Calculated properties

formula & space group & method & result \\
\hline
Cs5RbZnFeO5 & Cm, no. 8 & r2SCAN+U & electron mass 4° off the [101] direction 0.41 m0; electron effective mass along [010] 0.42 m0; electron mass 3° off the [10−1] direction 0.53 m0 \\
Ca3Al2Si2 & Immm, no. 71 & r²SCAN & real permittivity ε′ at 633 nm 11; optical dielectric constant (imaginary part, 633 nm) 16 \\